Simulation summary

PET-OMat-S+D3(BJ) (machine-learned potential) gives Sr2Ca6Si3Ge (space group Pm) a formation energy of -0.5 eV/atom. r2SCAN+SOC predicts that Ba₂CaLaTe₄ (space group No. 10) has a formation energy of -2.0 eV/atom. r²SCAN gives Lu₃CuO₆ (space group No. 2) a formation energy of -3.1 eV/atom. PBEsol predicts that SrCaMgPBi (space group No. 36) has a formation energy of -0.9 eV/atom. r²SCAN predicts that SrPd₂P₄ (space group No. 139) has a formation energy of -0.7 eV/atom. AM05 predicts that YBi₂ScO₆ (space group No. 1) (remark: doubtful: it includes the strain energy of another functional's geometry) has a formation energy of -2.3 eV/atom. r2SCAN+rVV10 gives a sheet of PdSeICl (space group P-1) (1 layer) a formation energy of -0.4 eV/atom. r2SCAN+D3(BJ) predicts that Ti₂STe₃ (space group No. 6) has a formation energy of -1.0 eV/atom. PBEsol gives Ti₂WNi (space group No. 123) a formation energy of -0.2 eV/atom. r²SCAN gives CsCrTe₂ (space group No. 166) a formation energy of -0.8 eV/atom. LDA predicts that a two-dimensional crystal of SnGeSb₄Te₈ (space group No. 6) (1 layer) (remark: doubtful: it includes the strain energy of another functional's geometry) has a formation energy of 0.0 eV/atom. Measurements on KO3I (P21/m) find a formation enthalpy of -508.2 kJ/mol (monoclinic, 298 K). SCAN predicts that KO₃I (space group No. 11) (remark: doubtful: it includes the strain energy of another functional's geometry) has a formation energy of -1.1 eV/atom. LDA gives CsRbAg₆Te₄ (space group No. 12) (remark: doubtful: it includes the strain energy of another functional's geometry) a formation energy of -0.2 eV/atom. LDA predicts that Cd₄Se₂STe (space group No. 8) (remark: doubtful: it includes the strain energy of another functional's geometry) has a formation energy of -0.5 eV/atom. OFR2 gives Sc₄RuZn (space group No. 123) (remark: doubtful: it includes the strain energy of another functional's geometry) a formation energy of -0.3 eV/atom. r2SCAN+rVV10 predicts that a two-dimensional crystal of MnS₆F₂ (space group No. 12) (1 layer) (remark: not the ground state) has a formation energy of -0.8 eV/atom.